{"compound": "CuRuCaSrO₆", "space_group": "R3", "method": "optB88-vdW", "remark": "doubtful: it includes the strain energy of another functional's geometry", "formation energy referenced to the R3 phases of Ca₂RuCuO₆ and Sr₂RuCuO₆ [meV per atom]": 9.449}